Within r2SCAN, CdLi2P4O12 [Pnma] is found to have a Cd 4d orbital occupancy per atom of 10, an occupied Cd 4d band centre relative to the VBM of -5.28 eV, a P 3p orbital occupancy per atom of 1.1, an occupied P 3p band centre relative to the VBM of -5.56 eV, an O 2p orbital occupancy per atom of 5.1 and an occupied O 2p band centre relative to the VBM of -2.74 eV.
Al4Ga2Ca3 [C2/m] was studied in r2SCAN, where its Ga 4s orbital occupancy per atom equals 1.1, its occupied Ga 4s band center relative to the Fermi level equals -6.84 eV, its Ga 4p orbital occupancy per atom equals 2.7, its occupied Ga 4p band center relative to the Fermi level equals -2.68 eV, its Al 3p orbital occupancy per atom equals 2.6 and its occupied Al 3p band center relative to the Fermi level equals -2.53 eV.